Compound	Symmetry	System	Theory	Result	measured
scheelite-type HfGeO$_4$	-	+6.75% shear deformation between [110] and [001]	HSE06	calculated minimum vertical band gap 6.333 eV; strain energy E$_s$ 11.84 meV/atom; τ 5.449 GPa	-
BaTi2SnO6	P4/mmm	-	HSEsol	calculated minimum vertical band gap 2.540 eV; median energy of optical transitions 6.471 eV	-
chalcopyrite MgGeP$_2$	-	under 1.5 GPa pressure	DD-RSH-CAM	calculated minimum vertical band gap 2.058 eV	MgGeP2 (sphalerite, F-43m) at ambient pressure: band gap 2.0 eV
InAlO$_3$	R3c	biaxial ε$_∥$ = -1%, (0001) plane	HSE06	calculated minimum vertical band gap 4.237 eV; harmonic average of the effective mass of holes over crystal directions 2.357 m₀	-
Cd$_6$S$_2$Se$_3$Te	Cm	biaxial ε$_∥$ = +0.8%, (001) plane	GW (G0W0 from r²SCAN)	calculated minimum vertical band gap 1.309 eV	-
C4H4Cl2HgN2O	P21/c	at 1.5 GPa	optB86b-vdW	calculated minimum vertical band gap 3.014 eV	-
ordered MgSb$_{0.5}$As$_{1.5}$	Cmc2$_1$	under 1 GPa pressure	M08-HX	calculated minimum vertical band gap 3.581 eV	-
BeHg$_3$Se$_2$Te$_2$	Cmm2	-	HSE06	calculated minimum vertical band gap 0.846 eV	-